[SevenNet-0 (machine-learned potential)] rhombohedral AgPd2IrO6 in R3, No. 146: volume = 12.1 Å³ per atom